First-principles data

| Compound | Space group | System | Method | Volume per atom [Å³/atom] |
|---|---|---|---|---|
| Bi₄SnTe₇ | P-3m1, no. 164 | +1.2% (0001) biaxial strain | rev-vdW-DF2 | 35 |